Compound, Space group, System, Functional, Remark, Result
Ti3AlN4, Pm-3m, -, DFT (LDA), -, E_form -2.17 eV/atom
MgTaIrZn, F-43m, -, optB88-vdW, -, average volume per atom 15.8 A^3/atom
KNa2SbSe3S, Cm, -, DFT-r2SCAN, -, transverse sound velocity vt of the polycrystalline aggregate 1.755 km/s; elastic Debye temperature θD 189.3 K
Nb5Ta, C2/m, -, DFT-HSE06, -, average volume per atom 17.9 A^3/atom
YScAlN3, P3m1, +2% uniaxial strain along [0001], GW (G₀W₀@PBE), -, calculated energy gap 1.08 eV
Y2NiAuC, P4/mmm, -, optB86b-vdW, -, electronic DOS in a window of about ±0.2 eV centered on the Fermi energy 0.653 states/eV per atom
LuScTe2BrCl, Pmm2, "biaxial ε∥ = +1.5%, (001) plane", rVV10, -, average volume per atom 32.3 A^3/atom
Cu2MgSiSeTe3, Cm, -, DFT-HSE06, -, calculated smallest valence-to-conduction band gap at the same k-point 1.654 eV; hole effective mass mh* harmonically averaged over directions 0.328 m_0
CaPdO3, Cmcm, -, DFT-r2SCAN, -, conduction-band effective mass 1.04 m_0
CuHg2GaTe3S, Cm, "biaxial ε∥ = +2.4%, (001) plane", PET-OMAD-S+D3(BJ) (machine-learned potential), -, E(ε) − E(0) 4.060 meV atom⁻¹; mean in-plane normal stress in the tension-positive convention 0.971 GPa
L21 TiCu2Al, -, -, DFT-r2SCAN, -, room-temperature resistivity 15.6 μΩ-cm
Hf6NiPt, Pm-3, -, DFT-r2SCAN, -, density 14.36 g cm⁻³; avg. NN distance rNN 2.743 angstrom; lattice parameter a 5.350 angstrom; mean bond length between the Hf site and its 14 nearest neighbours 3.109 angstrom
Cd3ZnS4, P-43m, at 6 GPa, DFT-PBEsol, without LO-TO splitting, highest phonon wavenumber at q = 0 (without LO–TO splitting) 334 cm⁻¹
Heusler ScNi2Sn, Fm-3m, -, DFT-PBEsol, -, room-temperature resistivity 40.3 μΩ-cm
ordered In0.5Al0.5P, P-4m2, "biaxially strained by +3% in the (001) plane, cell otherwise fixed", DFT-PBEsol, -, E(ε) − E(0) 20.38 meV atom⁻¹; mean in-plane normal stress in the tension-positive convention 4.521 GPa
LaYPt2, Amm2, "biaxial ε∥ = -0.8%, (001) plane", DFT-r2SCAN, -, lattice parameter a 4.487 angstrom; cell length b 3.847 angstrom; length of lattice vector c 10.90 angstrom; density 10.91 g cm⁻³; avg. NN distance rNN 2.968 angstrom; shortest Y–neighbor distance in the first coordination shell 2.996 angstrom